DFT results

At the LAK on r2SCAN geometries level, an O atom (bonded to 2 In, 1 Ga and 1 Zn; 3.49 Å from the defect) at an O vacancy holding one H (charge +1; as H on metal; the missing O was bonded to 3 In and 1 Ga; nearest metals Ga at 1.9 Å, In at 2.2 Å, In at 2.4 Å, In at 2.6 Å and Zn at 3.3 Å) in amorphous InGaZnO4 of low density (5.53 g/cm³) (remark: such values missed their lab check; a learned potential made the glass; includes a lasting rearrangement of the glass) shows a C_Q (e²qQ/h) of ¹⁷O of 1.84 MHz.